Calculated properties

Hf7AlC2N2 (Pmm2) by BEEF-vdW -> calculated band gap E_g 0.00 eV
rhombohedral HgInSbSe (R3m, No. 160) by HSEsol -> calculated band gap E_g 0.00 eV
orthorhombic Cs4Ag2AsSb (Amm2, No. 38) by HSE06 -> calculated band gap E_g 1.66 eV
tetragonal HfIrSi5 (P4/mmm, No. 123) by HSE06 -> calculated band gap E_g 0.00 eV
SrCaAu2In8 (Pmm2) by mTASK -> calculated band gap E_g 0.00 eV
cubic MgCu4In (F-43m, No. 216) by r²SCAN+D3(BJ) -> calculated band gap E_g 0.00 eV
monoclinic ZrVMo2N4 (P2/m, No. 10), P2/m chemical order, 67% hetero-pairs by HSE06 -> calculated band gap E_g 0.00 eV
rhombohedral sodium yttrium oxide (NaYO2) (R-3m, No. 166) by HSE06 (remark: doubtful: two programs disagree under PBEsol) -> calculated band gap E_g 5.99 eV
monoclinic KMgCuS2 (P2/c, No. 13) by HSE06 -> calculated band gap E_g 3.63 eV
rhombohedral Cd2Zn3Se3Te2 (R3m, No. 160), at a pressure of 1 GPa by r2SCAN -> calculated band gap E_g 0.40 eV
TaFe4Au (F-43m) by PBEsol -> calculated band gap E_g 0.00 eV
Pt2NiAl3 (R3m) by HSE06 -> calculated band gap E_g 0.00 eV
tetragonal phosphorus pentachloride (PCl5) (P4/nmm, No. 129) by HSE06+D3(BJ) -> calculated band gap E_g 2.56 eV
pre-perovskite PTO by r2SCAN -> calculated band gap E_g 2.62 eV
monoclinic Nb2Co7 (C2/m, No. 12) by PBEsol -> calculated band gap E_g 0.00 eV
tetragonal CaCoSb2 (P4/nmm, No. 129), at a pressure of 6 GPa by HSE06 -> calculated band gap E_g 0.00 eV